[DD-PBE0 on HSE06 geometries] Si2N2O (Cmc21), Al on Si's site next to O on N's site, charge +1, spin 1/2, about C1 symmetry, nucleus: O with 2 Si at 1.60 to 1.64 Å, 2.65 Å from the atom with the most spin: isotropic ¹⁷O HFCC = -12.2 MHz, ¹⁷O anisotropic hfi parameter (A∥ − a)/2 = -4.75 MHz, ¹⁷O quadrupolar coupling constant CQ = -5.22 MHz, atomic spin population (Voronoi partitioning) = 0.024 electrons
[PBEsol on HSE06 geometries] baddeleyite (ZrO2), Ti_Zr–N_O, charge 0, spin 1/2, on the O site with 3 Zr at a mean 2.09 Å, about C1 symmetry, nucleus: O with 3 Zr at 2.03 to 2.18 Å, 2.82 Å from the atom with the most spin (remark: this charge is never the stable one): isotropic ¹⁷O HFCC = -7.40 MHz, ¹⁷O anisotropic hfi parameter (A∥ − a)/2 = -6.23 MHz, atomic spin population (Voronoi partitioning) = 0.039 electrons
[HSE] theta-Al2O3, N_O–F_O, charge -1, spin 1/2, on the O site with 3 Al at a mean 1.83 Å and the O site with 4 Al at a mean 1.93 Å, about C1 symmetry, nucleus: O with 3 Al at 1.77 to 1.79 Å, 1.77 Å from the atom with the most spin (remark: this charge is never the stable one): isotropic ¹⁷O HFCC = -163 MHz, ¹⁷O anisotropic hfi parameter (A∥ − a)/2 = -11.5 MHz, ¹⁷O quadrupolar coupling constant CQ = 2.86 MHz, quadrupole asymmetry parameter = 0.36, atomic spin population (Voronoi partitioning) = 0.087 electrons, Ns↑ − Ns↓ in the atom's PAW sphere = 0.017 electrons
[DD-PBE0 on HSE06 geometries] monoclinic HfO2 (P2_1/c, no. 14), Nb_Hf–La_Hf, charge +2, spin 1, about C1 symmetry, nucleus: O with 2 Hf at 2.04 to 2.09 Å, 1 O at 2.09 Å and 1 La at 2.35 Å, 6.05 Å from the atom with the most spin: isotropic ¹⁷O HFCC = -27.8 MHz, ¹⁷O anisotropic hfi parameter (A∥ − a)/2 = -38.0 MHz, ¹⁷O quadrupolar coupling constant CQ = -7.50 MHz, atomic spin population (Voronoi partitioning) = 0.456 electrons
[HSE] β-Ga2O3, Si_Ga–Li_Ga, charge 0, spin 1/2, on the Ga site with 4 O at a mean 1.84 Å and the Ga site with 4 O at a mean 1.84 Å, about C1 symmetry, nucleus: O with 2 Ga at 1.89 to 2.01 Å and 1 Li at 1.99 Å, with the most spin: isotropic ¹⁷O HFCC = -58.1 MHz, ¹⁷O anisotropic hfi parameter (A∥ − a)/2 = -127 MHz, ¹⁷O quadrupolar coupling constant CQ = -12.5 MHz, quadrupole asymmetry parameter = 0.50, atomic spin population (Voronoi partitioning) = 0.837 electrons, Ns↑ − Ns↓ in the atom's PAW sphere = 0.013 electrons
[HSE] MgO, Ti_Mg–B_Mg, charge 0, spin 3/2, about C1 symmetry, nucleus: O with 5 Mg at 1.96 to 2.05 Å, 4.81 Å from the atom with the most spin (remark: a state with opposed spins is lower; the ground state is unsure): isotropic ¹⁷O HFCC = -14.8 MHz, ¹⁷O anisotropic hfi parameter (A∥ − a)/2 = -1.66 MHz, ¹⁷O quadrupolar coupling constant CQ = 1.61 MHz, quadrupole asymmetry parameter = 0.13, atomic spin population (Voronoi partitioning) = 0.043 electrons, Ns↑ − Ns↓ in the atom's PAW sphere = 0.005 electrons
[DD-PBE0 on HSE06 geometries] HfSiO4 (I4_1/amd, no. 141), Co_Hf center, charge 0, spin 5/2, about Cs symmetry, nucleus: O with 1 Si at 1.66 Å and 1 Hf at 2.15 Å, 2.78 Å from the atom with the most spin: isotropic ¹⁷O HFCC = -10.0 MHz, ¹⁷O anisotropic hfi parameter (A∥ − a)/2 = -24.0 MHz, ¹⁷O quadrupolar coupling constant CQ = -13.2 MHz, atomic spin population (Voronoi partitioning) = 0.755 electrons
[HSE] HfZrO4 (Pc), Ta on Hf's site, polar orthorhombic phase, Hf and Zr in alternate (001) planes, charge -1, spin 1, about C1 symmetry, nucleus: O with 2 Zr at 2.03 to 2.17 Å and 1 Hf at 2.10 Å, 3.57 Å from the atom with the most spin: isotropic ¹⁷O HFCC = -5.41 MHz, ¹⁷O anisotropic hfi parameter (A∥ − a)/2 = -1.06 MHz, ¹⁷O quadrupolar coupling constant CQ = 1.49 MHz, quadrupole asymmetry parameter = 0.59, atomic spin population (Voronoi partitioning) = 0.026 electrons, Ns↑ − Ns↓ in the atom's PAW sphere = 0.001 electrons